Formula & Space group & System & Functional & Remark & Result \\
\hline
cubic BaTiO3 & Pm-3m & -1.6% biaxial strain in the (001) plane & PET-OMat-S (machine-learned potential) & - & strain energy 6.696 meV atom⁻¹; average in-plane stress (σ_xx + σ_yy)/2 (tensile > 0) -5.278 GPa \\
orthorhombic Sr2PtO2S2 & Imm2 & [001] axis strained uniaxially by +1% & DFT (PBE) & - & strain energy 0.798 meV atom⁻¹; applied uniaxial stress (σ > 0 for tension) 1.455 GPa \\
monoclinic HfVO4 & Pc & +2% biaxial strain parallel to (001) & PET-OMat-S (machine-learned potential) & - & strain energy 9.339 meV atom⁻¹; average in-plane stress (σ_xx + σ_yy)/2 (tensile > 0) 6.709 GPa \\
alpha-W2C & P-3m1 & (0001) biaxial strain, ε_∥ = +1.6%, ε_⊥ = 0 & MACE-MPA-0 (machine-learned potential) & - & strain energy 12.81 meV atom⁻¹; average in-plane stress (σ_xx + σ_yy)/2 (tensile > 0) 9.972 GPa \\
HfS2 & - & free-standing 2D crystal, -1% uniaxial strain along the shortest lattice vector & PET-OMat-S (machine-learned potential) & - & strain energy 0.888 meV atom⁻¹; 2D uniaxial stress σ (positive in tension) -0.745 N/m \\
tetragonal BaSrNb2O6 & P4/mmm & -1.5% biaxial strain parallel to (001) & DFT (PBEsol) & doubtful & strain energy 7.601 meV atom⁻¹ \\
tetragonal Lu2AsPO8 & I-4m2 & +0.8% biaxial strain parallel to (100) & SevenNet-0+D3(BJ) (machine-learned potential) & - & strain energy 1.696 meV atom⁻¹; average in-plane stress (σ_xx + σ_yy)/2 (tensile > 0) 2.773 GPa \\
monoclinic Pt2NiCd & C2/m & -0.5% biaxial strain parallel to (010) & MACE-MPA-0 (machine-learned potential) & - & strain energy 0.592 meV atom⁻¹; average in-plane stress (σ_xx + σ_yy)/2 (tensile > 0) -1.231 GPa \\
Fe3Ni3Se8 & C2/m & -4.5% biaxial strain in the (001) plane, other dimensions held & MACE-MPA-0 (machine-learned potential) & - & strain energy 36.86 meV atom⁻¹; average in-plane stress (σ_xx + σ_yy)/2 (tensile > 0) -9.036 GPa \\
rhombohedral InGaSeTe & R3m & +2.4% biaxial strain parallel to (0001) & RPBE+D3 & - & strain energy 7.619 meV atom⁻¹; average in-plane stress (σ_xx + σ_yy)/2 (tensile > 0) 1.662 GPa \\
tetragonal ZrO2 & - & +1.2% biaxial strain parallel to (001) & optB88-vdW & - & strain energy 5.483 meV atom⁻¹; average in-plane stress (σ_xx + σ_yy)/2 (tensile > 0) 6.256 GPa \\
hexagonal Zr5CuPb3 & P6_3/mcm & -0.5% biaxial strain parallel to (0001) & EAM (force field) & doubtful: it relaxed to a cell whose proportions differ from the given one's by over 8% & strain energy 0.305 meV atom⁻¹; average in-plane stress (σ_xx + σ_yy)/2 (tensile > 0) -0.381 GPa \\
ZrTiO4 & Cm & +1.6% uniaxial strain along [010], other dimensions held & DFT (LDA) & - & strain energy 2.655 meV atom⁻¹; applied uniaxial stress (σ > 0 for tension) 3.989 GPa \\
monoclinic Na4AuCuP2 & C2/m & +1.5% biaxial strain parallel to (100) & SevenNet-0 (machine-learned potential) & - & strain energy 1.536 meV atom⁻¹; average in-plane stress (σ_xx + σ_yy)/2 (tensile > 0) 0.751 GPa \\
Zn2SSe & P3m1 & -2.25% uniaxial strain along [0001], other dimensions held & Stillinger-Weber (force field) & - & strain energy 5.179 meV atom⁻¹; applied uniaxial stress (σ > 0 for tension) -3.478 GPa \\
monoclinic Cd6Se5Te & Cm & +0.75% biaxial strain parallel to (010) & Stillinger-Weber (force field) & - & strain energy 1.004 meV atom⁻¹; average in-plane stress (σ_xx + σ_yy)/2 (tensile > 0) 0.745 GPa \\
demicheleite-(Br) (BiSBr) & Pnma & +3% biaxial strain in the (100) plane, other dimensions held & PBE+D3(BJ) & - & strain energy 8.794 meV atom⁻¹; average in-plane stress (σ_xx + σ_yy)/2 (tensile > 0) 1.643 GPa \\
rhombohedral Zn2SeTe & R3m & +1.5% biaxial strain parallel to (0001) & PBEsol+D3(BJ) & - & strain energy 3.621 meV atom⁻¹; average in-plane stress (σ_xx + σ_yy)/2 (tensile > 0) 1.758 GPa \\
tetragonal Fe6PtNi & P4/mmm & -2.25% biaxial strain parallel to (110) & EAM (force field) & doubtful: it relaxed to a cell whose proportions differ from the given one's by over 8% & strain energy 6.628 meV atom⁻¹; average in-plane stress (σ_xx + σ_yy)/2 (tensile > 0) -3.957 GPa \\
51R-SiC & - & +1% biaxial strain parallel to (0001) & SevenNet-0 (machine-learned potential) & - & strain energy 3.081 meV atom⁻¹; average in-plane stress (σ_xx + σ_yy)/2 (tensile > 0) 4.631 GPa \\
HfZrS2Se2 & - & sheet, +1% biaxial strain in its plane & PET-OMat-S+D3(BJ) (machine-learned potential) & - & strain energy 2.053 meV atom⁻¹; mean normal membrane stress (tension positive) 0.826 N/m \\
hexagonal Cu2TeSe & P-6m2 & (0001) biaxial strain, ε_∥ = -3%, ε_⊥ = 0 & MACE-MPA-0 (machine-learned potential) & doubtful: it relaxed to a cell whose proportions differ from the given one's by over 8% & strain energy 19.27 meV atom⁻¹; average in-plane stress (σ_xx + σ_yy)/2 (tensile > 0) -5.858 GPa \\
monoclinic Ba2SrTi3O9 & Cm & +1.5% biaxial strain parallel to (001) & DFT (PBEsol) & - & strain energy 2.460 meV atom⁻¹; average in-plane stress (σ_xx + σ_yy)/2 (tensile > 0) 2.527 GPa \\
ScLuO3 & P3m1 & +2.4% biaxial strain in the (0001) plane, other dimensions held & DFT (PBEsol) & doubtful & strain energy 17.06 meV atom⁻¹ \\